We ran r2SCAN-L on LaYV2O8 [I-4m2] (remark: doubtful) and found that its harmonic average of the effective mass of holes over crystal directions is 4.333 m₀.

We ran TASK on tetragonal ordered Mg0.25Hg0.75S [I-42m, #121] and found that its harmonic average of the effective mass of holes over crystal directions is 0.387 m₀.